First-principles data

MoWPt4NiSi5 in Pm, No. 6 was studied in PBEsol, where its average volume per atom equals 14.5 A^3/atom.